Computed values

compound	system	method	remark	ΔEB(O 1s, initial state) with respect to the pristine-film O average [eV]	initial-state contribution to the O 1s binding energy shift, referenced to the same atom with no defect present [eV]
amorphous 1:2:1 indium-gallium-zinc oxide	O atom (bonded to 2 Ga and 2 Zn; 2.72 Å from the defect) at interstitial H (charge +1; as a hydroxyl; nearest metals Zn at 2.4 Å, Ga at 2.5 Å, In at 2.7 Å, Zn at 2.8 Å and Zn at 2.9 Å)	r2SCAN	not checked against measurements; a learned potential made the glass; without the cell's charged background, about 0.2 eV higher per unit of positive charge; with the core hole its sign may differ	0.90	0.30
amorphous 10:1:1 indium-gallium-zinc oxide	O atom (of a hydroxyl; neighbours Zn at 2.14 Å (which has 4 O), In at 2.24 Å (6 O), In at 2.38 Å (6 O); H at 0.988 Å; 0.99 Å from the defect) at interstitial H (charge -1; as a hydroxyl; nearest metals In at 2.6 Å, In at 2.6 Å, In at 2.8 Å, In at 2.9 Å and Zn at 2.9 Å)	r2SCAN	not checked against measurements; a learned potential made the glass; metals trap two of the electrons, and in HSE06 such forms are almost never as stable as charge +1; includes a lasting rearrangement of the glass; without the cell's charged background, about 0.2 eV higher per unit of positive charge; with the core hole its sign may differ	0.59	0.49
amorphous InGaZnO4	O atom (bonded to 2 In and 2 Zn; 3.04 Å from the defect) at an O vacancy holding one H (charge -1; as H on metal; the missing O was bonded to 3 In and 1 Zn; nearest metals In at 1.7 Å, Zn at 1.7 Å, In at 2.1 Å, In at 2.5 Å and Ga at 3.6 Å)	r2SCAN	not checked against measurements; a learned potential made the glass; it may ionize in a larger cell; metals trap two of the electrons, and in HSE06 such forms are almost never as stable as charge +1; without the cell's charged background, about 0.2 eV higher per unit of positive charge; with the core hole its sign may differ	0.47	-0.12
glassy Ga2O3	O atom (bonded to 3 Ga; 2.67 Å from the defect) (the higher in shift of 2 such) at an O vacancy holding two H (charge 0; as two H on metals; the missing O was bonded to 3 Ga; nearest metals Ga at 1.8 Å, Ga at 1.9 Å, Ga at 2.0 Å, Ga at 2.8 Å and Ga at 3.2 Å)	r2SCAN	not checked against measurements; a learned potential made the glass; with the core hole its sign may differ	-0.36	-0.17
indium zinc oxide (amorphous, 1 In per 3 Zn)	O atom (bonded to 1 In and 3 Zn; 3.03 Å from the defect) at interstitial H (charge -1; as H on metal; nearest metals Zn at 1.6 Å, Zn at 2.4 Å, Zn at 2.4 Å, Zn at 2.7 Å and Zn at 3.2 Å)	r2SCAN	not checked against measurements; a learned potential made the glass; usually not the lowest form at this charge; includes a lasting rearrangement of the glass; without the cell's charged background, about 0.2 eV higher per unit of positive charge; with the core hole its sign may differ	0.33	-0.16
gallium zinc oxide (amorphous, 1 Ga per 1 Zn)	O atom (bonded to 2 Ga and 1 Zn; 3.93 Å from the defect) at interstitial H (charge +1; as a hydroxyl; nearest metals Ga at 2.4 Å, Zn at 2.5 Å, Ga at 2.6 Å, Zn at 3.1 Å and Zn at 3.1 Å)	r2SCAN	not checked against measurements; a learned potential made the glass; includes a lasting rearrangement of the glass; without the cell's charged background, about 0.2 eV higher per unit of positive charge; with the core hole its sign may differ	-0.27	-0.02
indium zinc oxide (amorphous, 1 In per 1 Zn)	O atom (bonded to 2 In and 2 Zn; 3.53 Å from the defect) at an O vacancy with one H 3.6 Å away (charge -1; as H on metal; the missing O was bonded to 1 In and 3 Zn; the metals nearest to the vacant site are In at 2.0 Å, Zn at 2.1 Å, In at 2.4 Å, In at 2.6 Å and Zn at 3.1 Å)	r2SCAN	not checked against measurements; a learned potential made the glass; it may ionize in a larger cell; metals trap two of the electrons, and in HSE06 such forms are almost never as stable as charge +1; without the cell's charged background, about 0.2 eV higher per unit of positive charge; with the core hole its sign may differ	0.29	-0.03
amorphous Ga-Zn oxide (Ga:Zn = 5:1)	O atom (bonded to 3 Ga; 3.89 Å from the defect) at an O vacancy (charge +2; the missing O was bonded to 3 Ga; nearest metals Ga at 2.0 Å, Ga at 2.2 Å, Ga at 2.2 Å, Ga at 3.1 Å and Ga at 3.6 Å)	r2SCAN	not checked against measurements; a learned potential made the glass; without the cell's charged background, about 0.2 eV higher per unit of positive charge; with the core hole its sign may differ	0.23	0.20